Sr₃Zn₂As₄ (C2/m, No. 12), (111̄) facet; r2SCAN; surface energy σ: 0.64 J/m²
GdBi₃Fe₄O₁₂ (Pm, No. 6); r2SCAN (remark: the magnetic order is undecided); highest magnetic moment on any atom: 6.86 μB; magnetisation μ_0M: 0.34 T; energy gain of the FM state over the most stable alternative spin configuration: -215 meV per magnetic atom
MnZn₂ (I4₁/amd, No. 141); r2SCAN; formation energy from the elements: -0.09 eV per atom
LaPt (Cmcm, No. 63); r2SCAN; formation energy from the elements: -1.27 eV per atom [observed: formation enthalpy -199 kJ/mol (298 K, high temperature calorimetry)]
Fe6Ga2Al (C2/m), (001) surface; r2SCAN; surface energy σ: 1.71 J/m²
ScAsTe (Pnma); HSE06; mean atomic volume: 22.2 A^3/atom
Ni₃Pd₄ (R3̄m, No. 166); r2SCAN; mean atomic volume: 13.4 A^3/atom
SnV₆O₁₂ (R3̄, No. 148); r2SCAN; shear modulus: 66 GPa; Young's modulus (Y): 179 GPa